## third transition state in the aqueous cleavage of the Si-O bond of Si(OH)F2-OH by HF2⁻, 3 further explicit waters, etchant at 1 mol/L, associative path; at this point: Si-O breaks and H transfer
ωB97M-V/SMD//B3LYP-D4 results
Wiberg bond order (WBO) of the silicon–oxygen bond to the leaving group: 0.14
IAO partial charge of the central Si: 1.98 e
intrinsic atomic orbital (IAO) charge of the departing oxygen: -0.77 e

## the third intermediate in the aqueous cleavage of the Si-O bond of SiF3-OSiH3 (a cluster model of SiO2) by HF with H3PO4, 3 further explicit waters, etchant at 1 mol/L, its parts already together, associative path; at this point: adduct
ωB97M-V/SMD//B3LYP-D4 results
Wiberg bond order (WBO) of the silicon–oxygen bond to the leaving group: 0.40
IAO partial charge of the central Si: 2.00 e
intrinsic atomic orbital (IAO) charge of the departing oxygen: -0.83 e

## first transition state in the aqueous cleavage of the Si-O bond of Si(OSi(OH)3)(OH)2-OSi(OH)3 (a cluster model of SiO2) by F⁻, 3 further explicit waters, etchant at 1 mol/L, associative path; at this point: Si-F forms
ωB97M-V/SMD//B3LYP-D4 results
Wiberg bond order (WBO) of the silicon–oxygen bond to the leaving group: 0.69
IAO partial charge of the central Si: 1.92 e
intrinsic atomic orbital (IAO) charge of the departing oxygen: -1.02 e
Wiberg bond order (WBO) of the forming silicon–fluorine bond: 0.26

## the second intermediate in the aqueous cleavage of the Si-O bond of Si-OH at a corner of the cage Si4O6, whose other corners bear H (a cluster model of SiO2) by HF, 3 further explicit waters, etchant at 1 mol/L, associative path; at this point: adduct
ωB97M-V/SMD//B3LYP-D4 results
Wiberg bond order (WBO) of the silicon–oxygen bond to the leaving group: 0.45
IAO partial charge of the central Si: 1.93 e
intrinsic atomic orbital (IAO) charge of the departing oxygen: -0.71 e
Wiberg index of the Si–F bond just formed: 0.62

## second transition state (TS2) on the pathway in which HF2⁻ attacks Si(OH)F2-OSiH3 (a cluster representing SiO2) in water and breaks its Si–O bond, 4 further explicit waters, etchant at 1 mol/L, associative path; at this point: Si-F forms and H transfer
ωB97M-V/SMD//B3LYP-D4 results
Wiberg bond order (WBO) of the silicon–oxygen bond to the leaving group: 0.62
IAO partial charge of the central Si: 1.96 e
intrinsic atomic orbital (IAO) charge of the departing oxygen: -1.04 e
Wiberg bond order (WBO) of the forming silicon–fluorine bond: 0.17

## first intermediate in the aqueous cleavage of the Si-O bond of Si(OH)2F-OSiH3 (a cluster model of SiO2) by HF with HCl, 3 further explicit waters, etchant at 1 mol/L, its parts already together, associative path; at this point: adduct
ωB97M-V/SMD//B3LYP-D4 results
Wiberg bond order (WBO) of the silicon–oxygen bond to the leaving group: 0.70
IAO partial charge of the central Si: 1.97 e
intrinsic atomic orbital (IAO) charge of the departing oxygen: -1.02 e

## TS2 for H3PO4-assisted Si–O hydrolysis of Si(OSiH3)3-OH (SiO2 cluster model) in water, 3 further explicit waters, etchant at 1 mol/L, associative path; at this point: Si-O breaks
ωB97M-V/SMD//B3LYP-D4 results
Wiberg bond order (WBO) of the silicon–oxygen bond to the leaving group: 0.20
IAO partial charge of the central Si: 1.90 e
intrinsic atomic orbital (IAO) charge of the departing oxygen: -0.72 e

## the third intermediate in the aqueous cleavage of the Si-O bond of Si(OH)3-OSiH3 (a cluster model of SiO2) by HF with acetic acid, 3 further explicit waters, etchant at 1 mol/L, its parts already together, associative path; at this point: adduct
ωB97M-V/SMD//B3LYP-D4 results
Wiberg bond order (WBO) of the silicon–oxygen bond to the leaving group: 0.37
IAO partial charge of the central Si: 1.92 e
intrinsic atomic orbital (IAO) charge of the departing oxygen: -0.85 e
Wiberg index of the Si–F bond just formed: 0.53

## the intermediate in the aqueous cleavage of the Si-O bond of Si(OH)2-O in the ring Si(OH)2O(Si(OH)2O)3 (a cluster model of SiO2) by water (helped by H3PO4), 3 further explicit waters, etchant at 1 mol/L, associative path; at this point: adduct
ωB97M-V/SMD//B3LYP-D4 results
Wiberg bond order (WBO) of the silicon–oxygen bond to the leaving group: 0.59
IAO partial charge of the central Si: 1.89 e
intrinsic atomic orbital (IAO) charge of the departing oxygen: -1.03 e

## third transition state in the aqueous cleavage of the Si-O bond of Si(NH2)(OH)2-OSiH3 (a cluster model of silicon oxynitride) by HF2⁻, 3 further explicit waters, etchant at 1 mol/L, associative path; at this point: Si-O breaks
ωB97M-V/SMD//B3LYP-D4 results
Wiberg bond order (WBO) of the silicon–oxygen bond to the leaving group: 0.12
IAO partial charge of the central Si: 1.93 e
intrinsic atomic orbital (IAO) charge of the departing oxygen: -1.03 e

## second intermediate in the aqueous cleavage of the Si-O bond of SiF3-OSiH3 (a cluster model of SiO2) by HF2⁻ with NH4⁺, 3 further explicit waters, etchant at 1 mol/L, its parts already together, associative path; at this point: adduct
ωB97M-V/SMD//B3LYP-D4 results
Wiberg bond order (WBO) of the silicon–oxygen bond to the leaving group: 0.40
IAO partial charge of the central Si: 2.00 e
intrinsic atomic orbital (IAO) charge of the departing oxygen: -0.85 e

## second intermediate state on the reaction path for Si–O bond rupture by HF in water-solvated SiF3-OSi(OH)3 (cluster model for SiO2), 3 further explicit waters, etchant at 1 mol/L, associative path; at this point: adduct
ωB97M-V/SMD//B3LYP-D4 results
Wiberg bond order (WBO) of the silicon–oxygen bond to the leaving group: 0.58
IAO partial charge of the central Si: 1.98 e
intrinsic atomic orbital (IAO) charge of the departing oxygen: -1.04 e

## the first transition state in the aqueous cleavage of the Si-O bond of Si(OPO(OH)2)(OSiH3)2-OSiH3 (a cluster model of SiO2) by H3PO4, 3 further explicit waters, etchant at 1 mol/L, associative path; at this point: Si-O forms and H transfer
ωB97M-V/SMD//B3LYP-D4 results
Wiberg bond order (WBO) of the silicon–oxygen bond to the leaving group: 0.69
IAO partial charge of the central Si: 1.87 e
intrinsic atomic orbital (IAO) charge of the departing oxygen: -1.01 e
Wiberg bond order (WBO) of the forming silicon–oxygen bond: 0.40

## the third transition state in the aqueous cleavage of the Si-O bond of Si(OSiH3)2(OH)-OSiH3 (a cluster model of SiO2) by HF with H3PO4, 3 further explicit waters, etchant at 1 mol/L, its parts already together, associative path; at this point: Si-O breaks
ωB97M-V/SMD//B3LYP-D4 results
Wiberg bond order (WBO) of the silicon–oxygen bond to the leaving group: 0.20
IAO partial charge of the central Si: 1.96 e
intrinsic atomic orbital (IAO) charge of the departing oxygen: -0.86 e

## the second transition state in the aqueous cleavage of the Si-O bond of Si(NHSiH3)2(OH)-OSiH3 (a cluster model of silicon oxynitride) by F⁻, 3 further explicit waters, etchant at 1 mol/L, associative path; at this point: Si-O breaks
ωB97M-V/SMD//B3LYP-D4 results
Wiberg bond order (WBO) of the silicon–oxygen bond to the leaving group: 0.12
IAO partial charge of the central Si: 1.86 e
intrinsic atomic orbital (IAO) charge of the departing oxygen: -1.04 e

## second transition state in the aqueous cleavage of the Si-O bond of Si(CH3)2(OH)-OH (a cluster model of a low-k organosilicate) by F⁻, 3 further explicit waters, etchant at 1 mol/L, associative path; at this point: Si-O breaks
ωB97M-V/SMD//B3LYP-D4 results
Wiberg bond order (WBO) of the silicon–oxygen bond to the leaving group: 0.14
IAO partial charge of the central Si: 1.75 e
intrinsic atomic orbital (IAO) charge of the departing oxygen: -0.92 e